Computed values

tetragonal LaC₂ (I4/mmm), (110) slab, 5.5 Å film by DFT-r2SCAN -> density of states within about 0.2 eV of the Fermi level 0.278 states/eV per atom
HfWC (P3m1) by DFT (LDA) -> density of states within about 0.2 eV of the Fermi level 0.376 states/eV per atom, mean Fermi velocity 2.183 10⁵ m/s
TaSnSe₄ (P2/m) by DFT (LDA) -> density of states within about 0.2 eV of the Fermi level 0.439 states/eV per atom
TiGeSi (F222), (110) surface, 8.5 Å film by AM05 -> density of states within about 0.2 eV of the Fermi level 0.568 states/eV per atom
Si₂CGe (R3m) by PBE+D3(BJ) -> density of states within about 0.2 eV of the Fermi level 0.080 states/eV per atom
2H-TaS₂ by DFT-PBE -> density of states within about 0.2 eV of the Fermi level 0.748 states/eV per atom
YInN₂ (P4/mmm) by PW91 (remark: doubtful) -> density of states within about 0.2 eV of the Fermi level 0.036 states/eV per atom
ordered CdS₀.₅Se₀.₅ (R3̄m), (112̄0) slab, 6.0 Å film by PW91 (remark: doubtful) -> density of states within about 0.2 eV of the Fermi level 0.373 states/eV per atom